In$_{4}$AlP$_{4}$As [Imm2], -1.5% isotropic strain within the (010) plane by DFT-PBEsol → mean atomic volume 24.4 Å³/atom
K$_{3}$YNb$_{2}$O$_{8}$ [P$\bar{3}$m1] by r2SCAN+D3(BJ) → mean atomic volume 17.2 Å³/atom
GeSiC [Imm2], -3% [100] uniaxial strain by HSE12 → mean atomic volume 13.8 Å³/atom
Sc3GaAlN5 [I4mm] by PET-OMat-S (machine-learned potential) → mean atomic volume 10.7 Å³/atom